First-principles data

Within PET-MAD-S 1.6 (machine-learned potential), Ag4CaP2 [Cmmm, orthorhombic] (+0.8% (001) biaxial strain) is found to have a frequency of the lowest Γ-point optical mode (negative values denote imaginary frequencies) of 63.54 cm⁻¹.

SnHfSSe3 [P3m1] was studied in optB88-vdW, where its directional harmonic mean hole mass ⟨1/mh*⟩⁻¹ equals 0.299 mₑ.

TaTiSi [I4/mmm] (on the lattice of ZrTiSi) was studied in r²SCAN, where its bulk resistivity at room temperature equals 39.1 uOhm cm.

Within HSE06, Ag3Zr [P6_3/mmc, hexagonal] is found to have an E_f of 0.09 eV/atom.